AgSbSeS (P4/mmm), 121Sb Mössbauer spectrum
functional: r2SCAN
Sb Mössbauer shift δ (w.r.t. InSb): -6.08 mm/s
signed quadrupole coupling constant (QCC) of Sb: 3.23 mm/s
principal EFG component Vzz at the Sb site: -7.37 ×10²¹ V/m²
asymmetry parameter η of the Sb EFG tensor: 0.00

Np2UNa3S6 (C2/m)
functional: r2SCAN
effective mass of electrons: 0.59 mₑ